Simulation summary

Formula, Space group, System, Theory, Result
anti-CdI2-type ditantalum carbide(10-10), -, t_film = 10.8 Å, GGA-PBE, mean nearest-neighbor separation 2.162 Å; film thickness measured between the outermost atomic centers 9.467 Å; minimum interatomic distance 2.106 Å
O4RuTi(010), Cmmm, t_film = 6.7 Å, GGA-PBE, mean nearest-neighbor separation 1.890 Å; film thickness measured between the outermost atomic centers 6.064 Å; minimum interatomic distance 1.824 Å
Hf, -, "(10-10) film, about 11 Å thick, with Ti for the outermost Hf", GGA-PBEsol, mean nearest-neighbor separation 2.985 Å; geometric thickness (center to center of the outermost atoms) 8.543 Å; nearest-neighbour distance from a substitution site to the rest of the slab 2.909 Å
yttrium orthoniobate(100), P21, t_film = 10.4 Å, GGA-PBE, mean nearest-neighbor separation 1.996 Å; film thickness measured between the outermost atomic centers 9.701 Å; minimum interatomic distance 1.825 Å
Al5Ni2(11-20), R-3m, t_film = 4.2 Å, DFT-LDA, mean nearest-neighbor separation 2.440 Å; film thickness measured between the outermost atomic centers 2.931 Å; minimum interatomic distance 2.345 Å
zinc blende gallium(III) antimonide(110), F-43m, t_film = 8.6 Å, GGA-PBEsol, mean nearest-neighbor separation 2.638 Å; film thickness measured between the outermost atomic centers 7.077 Å; minimum interatomic distance 2.626 Å
rock salt titanium mononitride(001), Fm-3m, t_film = 10.5 Å, GGA-PBEsol, mean nearest-neighbor separation 2.059 Å; film thickness measured between the outermost atomic centers 8.538 Å; minimum interatomic distance 1.992 Å
GeO4Sn(100), I-4m2, t_film = 3.9 Å, r²SCAN, mean nearest-neighbor separation 1.860 Å; film thickness measured between the outermost atomic centers 2.505 Å; minimum interatomic distance 1.774 Å
fluorite-type Al2Cu, Fm-3m, "(110) surface, 8.2 Å film", GGA-PBE, mean nearest-neighbor separation 2.504 Å; film thickness measured between the outermost atomic centers 6.162 Å; minimum interatomic distance 2.500 Å
CoNiPt(110), I4mm, t_film = 7.4 Å, GGA-PBEsol, mean nearest-neighbor separation 2.407 Å; film thickness measured between the outermost atomic centers 5.627 Å; minimum interatomic distance 2.331 Å
Nb5S2Se2(001), C2/m, t_film = 6.9 Å, GGA-PBEsol, mean nearest-neighbor separation 2.535 Å; film thickness measured between the outermost atomic centers 4.849 Å; minimum interatomic distance 2.462 Å
LaNiZn, P-62m, "(10-10) surface, 6.2 Å film", GGA-PBEsol, mean nearest-neighbor separation 2.637 Å; film thickness measured between the outermost atomic centers 4.857 Å; minimum interatomic distance 2.500 Å
aluminium nitride, -, "film, in (110) orientation,, t ≈ 11 Å, outermost Al atoms replaced with B", GGA-PBEsol, mean nearest-neighbor separation 1.742 Å; geometric thickness (center to center of the outermost atoms) 8.686 Å; nearest-neighbour distance from a substitution site to the rest of the slab 1.486 Å
SeTeTi, R3m, "free-standing 2D crystal, N = 3 layers", PBE+D3(BJ), mean nearest-neighbor separation 2.627 Å; geometric thickness (center to center of the outermost atoms) 16.53 Å; average interlayer spacing 6.561 Å
CoMoSi(110), F-43m, t_film = 5.9 Å, GGA-PBE, mean nearest-neighbor separation 2.328 Å; film thickness measured between the outermost atomic centers 4.051 Å; minimum interatomic distance 2.257 Å
GaSe3Y, P3m1, "free-standing 2D crystal, 1 ML", PBE+D3(BJ), mean nearest-neighbor separation 2.532 Å; geometric thickness (center to center of the outermost atoms) 6.615 Å; a-axis length 4.003 Å
rock salt zirconium mononitride(001), -, t_film = 6.8 Å, GGA-PBEsol, mean nearest-neighbor separation 2.210 Å; film thickness measured between the outermost atomic centers 4.700 Å; minimum interatomic distance 2.141 Å
NaSbSn(10-10), P63mc, t_film = 3.7 Å, GGA-PBEsol, mean nearest-neighbor separation 2.881 Å; film thickness measured between the outermost atomic centers 4.277 Å; minimum interatomic distance 2.789 Å
Ge2SeSnTe2(11-20), P3m1, t_film = 6.4 Å, GGA-PBE, mean nearest-neighbor separation 2.673 Å
K2O2Pd(010), Immm, t_film = 10.5 Å, GGA-PBEsol, mean nearest-neighbor separation 2.227 Å; film thickness measured between the outermost atomic centers 7.979 Å; minimum interatomic distance 2.045 Å
InN4Sc2Y(100), I-4m2, t_film = 11.6 Å, GGA-PBEsol, mean nearest-neighbor separation 2.220 Å; film thickness measured between the outermost atomic centers 9.399 Å; minimum interatomic distance 2.163 Å
SiC, P3m1, "(11-20) surface, 9.3 Å film", GGA-PBEsol, mean nearest-neighbor separation 1.737 Å; film thickness measured between the outermost atomic centers 7.850 Å; minimum interatomic distance 1.360 Å
1T-VTe2, P-3m1, "sheet, 1 layer", PBE+D3(BJ), mean nearest-neighbor separation 2.684 Å; geometric thickness (center to center of the outermost atoms) 3.505 Å; a-axis length 3.522 Å
Al2AsInSb2(010), Cm, t_film = 6.6 Å, r²SCAN, mean nearest-neighbor separation 2.556 Å; film thickness measured between the outermost atomic centers 5.076 Å; minimum interatomic distance 2.419 Å